- Cd3SnS3Se [P4/mmm], lattice parameters set to Cd3ZnS3Se values: LDA DOS within ~0.2 eV of E_F 0.162 states/eV per atom
- Cu3Ag [Pm-3m], lattice parameters set to Pt3Ag values: HSE06 DOS within ~0.2 eV of E_F 0.290 states/eV per atom, Fermi-surface average of v_F 11.56 10⁵ m/s